Simulation summary

r2SCAN+rVV10 predicts that C17H12MnNO4 (P-1) has a N 2p orbital occupancy per atom of 3.5, an occupied N 2p band center relative to the valence band maximum of -5.21 eV, a H 1s orbital occupancy per atom of 0.7, an occupied H 1s band center relative to the valence band maximum of -5.80 eV, a Mn 3d orbital occupancy per atom of 5.8 and an occupied Mn 3d band center relative to the valence band maximum of -1.75 eV. r2SCAN meta-GGA predicts that Zr3Ti3Ge2Si (P-62m, #189) has an electric field gradient V_zz at Si of -1.58 ×10²¹ V/m² and an electric field gradient asymmetry η at the silicon nucleus of 0.00.